| Crystal | System | Theory | Remark | E(+3/+1) − EV, with EV of Al0.25Ga0.75N [eV] |
|---|---|---|---|---|
| N vacancy near the interface of Si3N4 on the polar faces of Al0.25Ga0.75N | amorphous Si3N4 on Al0.25Ga0.75N(0001) (metal polarity), interface 1, 5.0 Å into the Si3N4, Si coordination 3 | DFT-r2SCAN | one site in one model; one charge is only metastable; the glass itself may hold the carrier; includes a wider rearrangement of the stack; its rebonding leaves an atom further out short of a bond; the same calculation in HSE06 missed its lab check | 0.50 |